{"formula": "Rb2LiTeH", "sg": "P4/mmm", "xc": "GGA-PBEsol", "elastic modulus C13 [GPa]": 14.22, "elastic modulus C33 [GPa]": 29.75, "elastic modulus C44 [GPa]": 18.57, "Poisson's ratio (Hill)": 0.302, "longitudinal wave velocity of the polycrystalline aggregate [km/s]": 2.902, "isotropic aggregate VS [km/s]": 1.545}
{"formula": "LaYGaZn", "sg": "F-43m", "xc": "r2SCAN+D3(BJ)", "heat of formation [eV per atom]": -0.52}
{"formula": "NaLi2Sb", "sg": "R3m", "xc": "MACE-MPA-0 (machine-learned potential)", "compression modulus [GPa]": 23}
{"formula": "WMoIrRh", "sg": "Pmmm", "xc": "r2SCAN+SOC", "DOS within ~0.2 eV of EF [states/eV per atom]": 0.466, "mean Fermi speed [10⁵ m/s]": 7.109}
{"formula": "Rb2InAlS4", "sg": "P2/m", "xc": "GGA-PBEsol", "V/N [Å3/atom]": 23.1}
{"formula": "MgCd2ZnSe4", "sg": "P3m1", "xc": "GGA-PBEsol", "CBM effective mass [m₀]": 0.09}
{"formula": "SnPb2O4", "sg": "P1", "xc": "HSE", "calculated band gap Eg [eV]": 2.88}
{"formula": "YAu2Ga2", "sg": "I4/mmm", "xc": "MS-B86bl", "heat of formation [eV per atom]": -0.72}